crystal; case; functional; remark; O 1s binding energy shift in the initial-state approximation, relative to the O mean in the pristine film [eV]; O 1s binding energy shift without final-state effects, relative to the same atom in the absence of the defect [eV]
amorphous InGaZnO4 of low density (4.75 g/cm³); "O atom (bonded to 3 In and 1 Zn; 2.59 Å from the defect) at interstitial H (charge -1; as H on metal; nearest metals In at 1.8 Å, Ga at 2.8 Å, In at 3.1 Å, In at 3.1 Å and Zn at 3.2 Å)"; r2SCAN; "not checked against measurements; a learned potential made the glass; usually not the lowest form at this charge; without the cell's charged background, about 0.2 eV higher per unit of positive charge; with the core hole its sign may differ"; 0.08; -0.79